DFT results

## Sn(C2H3N3)2(H2O)3²⁺ (aq), roughly square pyramidal, singlet, ligand bound by 2 ring N, protonated at ring N ×2; ligand, in any protonation state: 1,2,4-triazole
ωB97M-V/SMD//B3LYP-D4 with no outer waters results
intrinsic atomic orbital charge on Sn: 1.12 e
mean intrinsic atomic orbital charge per 1,2,4-triazole ligand: 0.32 e
mean intrinsic atomic orbital charge per water ligand: 0.08 e
intrinsic atomic orbital charge on the most positive H: 0.427 e